CsSrMn2Br8 (P-3) by r2SCAN+U+rVV10 -> plasma frequency 0.71 eV, rms Fermi velocity 0.89 ×10⁵ m/s, resistivity times mean free path 95.9 ×10⁻¹⁶ Ω m², lowest plasma frequency 0.47 eV, highest plasma frequency 0.80 eV, resistivity times mean free path along best axis 75.3 ×10⁻¹⁶ Ω m²
Zn4Al3 (P-1, #2) by r2SCAN -> plasma frequency 11.07 eV, rms Fermi velocity 15.8 ×10⁵ m/s, resistivity times mean free path 6.56 ×10⁻¹⁶ Ω m², lowest plasma frequency 10.36 eV, highest plasma frequency 11.50 eV, resistivity times mean free path along best axis 6.12 ×10⁻¹⁶ Ω m²
Cu8Al (I4/mmm) by r2SCAN -> plasma frequency 8.16 eV, rms Fermi velocity 10.1 ×10⁵ m/s, resistivity times mean free path 7.70 ×10⁻¹⁶ Ω m², lowest plasma frequency 8.04 eV, highest plasma frequency 8.40 eV, resistivity times mean free path along best axis 7.29 ×10⁻¹⁶ Ω m²
LaPdPt2Al2 (P-3m1, #164) by r2SCAN -> plasma frequency 5.00 eV, rms Fermi velocity 6.20 ×10⁵ m/s, resistivity times mean free path 13.7 ×10⁻¹⁶ Ω m², lowest plasma frequency 3.57 eV, highest plasma frequency 5.58 eV, resistivity times mean free path along best axis 11.5 ×10⁻¹⁶ Ω m²
Ca4In3Ge4 (C2/m, #12) by r2SCAN -> plasma frequency 2.76 eV, rms Fermi velocity 5.33 ×10⁵ m/s, resistivity times mean free path 36.4 ×10⁻¹⁶ Ω m², lowest plasma frequency 2.37 eV, highest plasma frequency 3.13 eV, resistivity times mean free path along best axis 27.9 ×10⁻¹⁶ Ω m²
Mg2Rh3Ge (Cmmm, #65) by r2SCAN -> plasma frequency 4.39 eV, rms Fermi velocity 6.94 ×10⁵ m/s, resistivity times mean free path 18.9 ×10⁻¹⁶ Ω m², lowest plasma frequency 3.96 eV, highest plasma frequency 4.79 eV, resistivity times mean free path along best axis 16.7 ×10⁻¹⁶ Ω m²
Y5Sn3P (P6_3/mcm, #193) by r2SCAN -> plasma frequency 0.68 eV, rms Fermi velocity 1.90 ×10⁵ m/s, resistivity times mean free path 229 ×10⁻¹⁶ Ω m², lowest plasma frequency 0.68 eV, highest plasma frequency 0.69 eV, resistivity times mean free path along best axis 198 ×10⁻¹⁶ Ω m²
ScIrSb (F-43m) by r2SCAN -> plasma frequency 4.49 eV, rms Fermi velocity 4.45 ×10⁵ m/s, resistivity times mean free path 11.4 ×10⁻¹⁶ Ω m²
SrRh2Sn2 (P4/nmm, #129) by r2SCAN -> plasma frequency 3.64 eV, rms Fermi velocity 4.85 ×10⁵ m/s, resistivity times mean free path 19.0 ×10⁻¹⁶ Ω m², lowest plasma frequency 2.35 eV, highest plasma frequency 4.14 eV, resistivity times mean free path along best axis 14.6 ×10⁻¹⁶ Ω m²
Sc2NiRh (P4/mmm, #123) by r2SCAN -> plasma frequency 5.21 eV, rms Fermi velocity 5.75 ×10⁵ m/s, resistivity times mean free path 10.8 ×10⁻¹⁶ Ω m², lowest plasma frequency 4.56 eV, highest plasma frequency 6.32 eV, resistivity times mean free path along best axis 8.02 ×10⁻¹⁶ Ω m²
ScPdAu6 (C2/m, #12) by r2SCAN -> plasma frequency 4.86 eV, rms Fermi velocity 6.46 ×10⁵ m/s, resistivity times mean free path 14.3 ×10⁻¹⁶ Ω m², lowest plasma frequency 4.48 eV, highest plasma frequency 5.10 eV, resistivity times mean free path along best axis 13.1 ×10⁻¹⁶ Ω m²
YMg14Al (Amm2) by r2SCAN -> plasma frequency 4.18 eV, rms Fermi velocity 6.16 ×10⁵ m/s, resistivity times mean free path 19.0 ×10⁻¹⁶ Ω m², lowest plasma frequency 3.23 eV, highest plasma frequency 4.58 eV, resistivity times mean free path along best axis 16.1 ×10⁻¹⁶ Ω m²
CaPdAu6 (P4/mmm) by r2SCAN -> plasma frequency 5.65 eV, rms Fermi velocity 8.13 ×10⁵ m/s, resistivity times mean free path 13.3 ×10⁻¹⁶ Ω m², lowest plasma frequency 5.53 eV, highest plasma frequency 5.89 eV, resistivity times mean free path along best axis 12.6 ×10⁻¹⁶ Ω m²
HfZn2Ga5 (C2/m) by r2SCAN -> plasma frequency 5.80 eV, rms Fermi velocity 8.32 ×10⁵ m/s, resistivity times mean free path 13.7 ×10⁻¹⁶ Ω m², lowest plasma frequency 4.40 eV, highest plasma frequency 6.65 eV, resistivity times mean free path along best axis 10.6 ×10⁻¹⁶ Ω m²
CaY2Ag3 (P-3m1, #164) by r2SCAN -> plasma frequency 4.02 eV, rms Fermi velocity 4.86 ×10⁵ m/s, resistivity times mean free path 15.7 ×10⁻¹⁶ Ω m², lowest plasma frequency 3.58 eV, highest plasma frequency 4.22 eV, resistivity times mean free path along best axis 14.4 ×10⁻¹⁶ Ω m²
TiCuP (Pnma, #62) by r2SCAN -> plasma frequency 2.27 eV, rms Fermi velocity 3.52 ×10⁵ m/s, resistivity times mean free path 35.0 ×10⁻¹⁶ Ω m², lowest plasma frequency 2.16 eV, highest plasma frequency 2.38 eV, resistivity times mean free path along best axis 33.5 ×10⁻¹⁶ Ω m²
TiNi4Al3 (P4/mmm) by r2SCAN -> plasma frequency 4.92 eV, rms Fermi velocity 4.62 ×10⁵ m/s, resistivity times mean free path 9.60 ×10⁻¹⁶ Ω m², lowest plasma frequency 4.70 eV, highest plasma frequency 5.02 eV, resistivity times mean free path along best axis 9.48 ×10⁻¹⁶ Ω m²
Ca3Ir2Al2 (Pbcm) by r2SCAN -> plasma frequency 2.10 eV, rms Fermi velocity 2.98 ×10⁵ m/s, resistivity times mean free path 36.0 ×10⁻¹⁶ Ω m², lowest plasma frequency 1.78 eV, highest plasma frequency 2.36 eV, resistivity times mean free path along best axis 29.4 ×10⁻¹⁶ Ω m²
Ag3Au2Ge (Imma, #74) by r2SCAN -> plasma frequency 5.33 eV, rms Fermi velocity 8.11 ×10⁵ m/s, resistivity times mean free path 15.2 ×10⁻¹⁶ Ω m², lowest plasma frequency 4.46 eV, highest plasma frequency 5.75 eV, resistivity times mean free path along best axis 13.0 ×10⁻¹⁶ Ω m²
ScRuGa (P-62m, #189) by r2SCAN -> plasma frequency 2.42 eV, rms Fermi velocity 2.63 ×10⁵ m/s, resistivity times mean free path 24.6 ×10⁻¹⁶ Ω m², lowest plasma frequency 1.99 eV, highest plasma frequency 3.10 eV, resistivity times mean free path along best axis 14.8 ×10⁻¹⁶ Ω m²
Mg3Ir2Al (Fd-3m, #227) by r2SCAN -> plasma frequency 3.20 eV, rms Fermi velocity 4.85 ×10⁵ m/s, resistivity times mean free path 24.6 ×10⁻¹⁶ Ω m²
Mn6RuPt (P4/mmm, #123) by r2SCAN -> plasma frequency 3.87 eV, rms Fermi velocity 4.46 ×10⁵ m/s, resistivity times mean free path 15.3 ×10⁻¹⁶ Ω m², lowest plasma frequency 2.88 eV, highest plasma frequency 4.28 eV, resistivity times mean free path along best axis 12.7 ×10⁻¹⁶ Ω m²
PtAg4Au3 (C2/m) by r2SCAN -> plasma frequency 7.00 eV, rms Fermi velocity 10.4 ×10⁵ m/s, resistivity times mean free path 10.9 ×10⁻¹⁶ Ω m², lowest plasma frequency 6.63 eV, highest plasma frequency 7.39 eV, resistivity times mean free path along best axis 10.2 ×10⁻¹⁶ Ω m²
YbMgSn (P-62m) by r2SCAN -> plasma frequency 0.89 eV, rms Fermi velocity 2.60 ×10⁵ m/s, resistivity times mean free path 186 ×10⁻¹⁶ Ω m², lowest plasma frequency 0.76 eV, highest plasma frequency 1.11 eV, resistivity times mean free path along best axis 132 ×10⁻¹⁶ Ω m²
TaPd2Pt (I4/mmm) by r2SCAN -> plasma frequency 4.58 eV, rms Fermi velocity 5.75 ×10⁵ m/s, resistivity times mean free path 14.7 ×10⁻¹⁶ Ω m², lowest plasma frequency 4.13 eV, highest plasma frequency 4.78 eV, resistivity times mean free path along best axis 13.8 ×10⁻¹⁶ Ω m²
Y2HfAu6 (C2/m, #12) by r2SCAN -> plasma frequency 3.29 eV, rms Fermi velocity 4.75 ×10⁵ m/s, resistivity times mean free path 23.5 ×10⁻¹⁶ Ω m², lowest plasma frequency 2.77 eV, highest plasma frequency 4.09 eV, resistivity times mean free path along best axis 15.9 ×10⁻¹⁶ Ω m²
LaIrPtGa5 (Imm2, #44) by r2SCAN -> plasma frequency 4.66 eV, rms Fermi velocity 7.13 ×10⁵ m/s, resistivity times mean free path 17.3 ×10⁻¹⁶ Ω m², lowest plasma frequency 3.75 eV, highest plasma frequency 5.13 eV, resistivity times mean free path along best axis 14.3 ×10⁻¹⁶ Ω m²
Sr12Sn4N3 (P4/mmm, #123) by r2SCAN -> plasma frequency 1.76 eV, rms Fermi velocity 2.56 ×10⁵ m/s, resistivity times mean free path 43.2 ×10⁻¹⁶ Ω m², lowest plasma frequency 1.20 eV, highest plasma frequency 1.99 eV, resistivity times mean free path along best axis 34.0 ×10⁻¹⁶ Ω m²
Ho2Co2Al (Immm, #71) by r2SCAN -> plasma frequency 2.45 eV, rms Fermi velocity 2.46 ×10⁵ m/s, resistivity times mean free path 21.8 ×10⁻¹⁶ Ω m², lowest plasma frequency 2.21 eV, highest plasma frequency 2.70 eV, resistivity times mean free path along best axis 19.1 ×10⁻¹⁶ Ω m²
Hf2Cr3Fe (C2/m) by r2SCAN -> plasma frequency 3.15 eV, rms Fermi velocity 3.21 ×10⁵ m/s, resistivity times mean free path 17.1 ×10⁻¹⁶ Ω m², lowest plasma frequency 2.99 eV, highest plasma frequency 3.45 eV, resistivity times mean free path along best axis 15.0 ×10⁻¹⁶ Ω m²
LaYAs2 (R-3m, #166) by r2SCAN+rVV10 -> plasma frequency 1.05 eV, rms Fermi velocity 4.27 ×10⁵ m/s, resistivity times mean free path 198 ×10⁻¹⁶ Ω m², lowest plasma frequency 1.05 eV, highest plasma frequency 1.06 eV, resistivity times mean free path along best axis 197 ×10⁻¹⁶ Ω m²
ScPd5Se (P4/mmm, #123) by r2SCAN -> plasma frequency 2.87 eV, rms Fermi velocity 3.16 ×10⁵ m/s, resistivity times mean free path 21.2 ×10⁻¹⁶ Ω m², lowest plasma frequency 2.75 eV, highest plasma frequency 3.10 eV, resistivity times mean free path along best axis 19.7 ×10⁻¹⁶ Ω m²